Calculated properties

With PBEsol, we obtain for BVC₂ (P3m1, trigonal) a density of states within about 0.2 eV of the Fermi level of 0.463 states/eV per atom. With rev-vdW-DF2, we obtain for Ge₂Al₂Te₅ (P3̄m1, trigonal) ((0001) plane strained biaxially by -1.2%) (remark: doubtful) a density of states within about 0.2 eV of the Fermi level of 0.128 states/eV per atom. With PW91, we obtain for corundum-type Ti₂O₃ (R3̄c, rhombohedral) (remark: doubtful) a density of states within about 0.2 eV of the Fermi level of 0.416 states/eV per atom. Calculations on hexagonal Ni₂Si with PBE yield a density of states within about 0.2 eV of the Fermi level of 0.551 states/eV per atom. With PBE, we obtain for NiCu₂Al (F4̄3m, cubic) (pressurized to 6 GPa) a density of states within about 0.2 eV of the Fermi level of 0.387 states/eV per atom and a mean Fermi velocity of 8.247 10⁵ m/s. With optB88-vdW, we obtain for rutile IrO₂ ((110) plane strained biaxially by +1%) a density of states within about 0.2 eV of the Fermi level of 0.510 states/eV per atom. With PBE, we obtain for ordered Mg₀.₂Cd₀.₈Ag (P4/mmm, tetragonal) ((110) plane strained biaxially by -3%) a density of states within about 0.2 eV of the Fermi level of 0.242 states/eV per atom. With r²SCAN, we obtain for Ti₃W₃Ir₂ (Pmm2, orthorhombic) ((001) in-plane biaxial strain of +2.4%, no out-of-plane cell relaxation) a density of states within about 0.2 eV of the Fermi level of 0.621 states/eV per atom, an energy relative to the unstrained cell of 32.07 meV/atom and a mean in-plane stress, positive in tension of 13.45 GPa. Calculations on CrReS₆ (P4/m, tetragonal) (pressurized to 20 GPa) with PBEsol yield a density of states within about 0.2 eV of the Fermi level of 0.390 states/eV per atom. With r²SCAN, we obtain for Nb₃V₃As₂ (R32, rhombohedral) (uniaxial strain ∥ [112̄0]: +0.8%) (remark: doubtful) a density of states within about 0.2 eV of the Fermi level of 0.496 states/eV per atom. Calculations on PtCo₂Si₆ (Immm, orthorhombic) with PBEsol yield a density of states within about 0.2 eV of the Fermi level of 0.300 states/eV per atom. Calculations on RuAl (P4/mmm, tetragonal) (at the lattice parameters of RuNi) with PBE yield a density of states within about 0.2 eV of the Fermi level of 0.981 states/eV per atom and a mean Fermi velocity of 5.163 10⁵ m/s. Calculations on Au₃In₂Ag (C2/m, monoclinic) with PBEsol yield a density of states within about 0.2 eV of the Fermi level of 0.265 states/eV per atom. Calculations on Mo₂CoS₄ (C2/m, monoclinic) ((010) in-plane biaxial strain of +2%, no out-of-plane cell relaxation) with PBE yield a density of states within about 0.2 eV of the Fermi level of 0.505 states/eV per atom, an energy relative to the unstrained cell of 10.08 meV/atom and a mean in-plane stress, positive in tension of 5.026 GPa. Calculations on TaNb₂WSi₄ (R3m, rhombohedral) with PBE yield a density of states within about 0.2 eV of the Fermi level of 0.508 states/eV per atom. Calculations on Ti (Fm-3m) with LDA yield a density of states within about 0.2 eV of the Fermi level of 1.586 states/eV per atom, a mean Fermi velocity of 3.780 10⁵ m/s, a shear modulus (Hill average) of 28.65 GPa, a Young's modulus (Hill average) of 79.89 GPa, an elastic constant C11 of 138.3 GPa and an elastic constant C12 of 119.6 GPa. Experiment gives Ti (P63/mmc) a Young's modulus of 110 GPa (approximate). Experiment gives Ti (hexagonal, P63/mmc) a shear modulus of 44 GPa.